Simulation summary

At the transition-state theory on rev-vdW-DF2//r2SCAN+rVV10 level, the reaction Mo(cht)(CO)3 → Mo(cht)(CO)2* + CO (Mo(cht)(CO)3 = tricarbonyl(cycloheptatriene)molybdenum) at a full inhibitor layer of butylphosphonic acid (bound by BuPO3H2 + OH* → PC4H10O3* + H2O; 3.4 per nm²) on amorphous SiO2 film surface with an areal OH density of 4.1/nm² (10 Pa gas pressure, 1.45 nm² cell) (remark: not checked against measurements; from a constrained structure, not a true saddle; one patch of a glass that a learned potential made; the final products' energy is unknown; the slab has a lower form; with estimated vibrations) shows a log10 of the site-normalised net rate (s⁻¹) at 150 °C, parallel reactions not considered of -43.7, a log10 of the site-normalised net rate (s⁻¹) at 250 °C, parallel reactions not considered of -35.6 and a log10 of the site-normalised net rate (s⁻¹) at 350 °C, parallel reactions not considered of -30.1.